We ran r2SCAN meta-GGA on TiRhCu4 (F-43m) and found that its intrinsic resistivity at 300 K is 31.4 μΩ·cm.